Simulation summary

We ran DFT (r2SCAN) on ScHf4Ti (Amm2) (+1.2% biaxial strain in the (100) plane) and found that its maximum first-shell bond length around hafnium is 3.282 Å and its out-of-plane strain normal to (100) is -0.798 %.

We ran hybrid DFT (HSE06) on Cu2 Hf1 Rb2 S4 (C222, no. 21) (+1.5% uniaxial strain along [001]) and found that its maximum first-shell bond length around hafnium is 2.380 Å and its average lateral strain is -0.301 %.

We ran DFT (r2SCAN) on HfMoSn2S8 (C2/m) (at 1 GPa) and found that its maximum first-shell bond length around hafnium is 2.550 Å and its change in cell volume is -2.388 %.

We ran DFT (r2SCAN) on Cd1 Cu2 Hf1 Se2 Te2 (Fmm2, no. 42) and found that its maximum first-shell bond length around hafnium is 2.738 Å.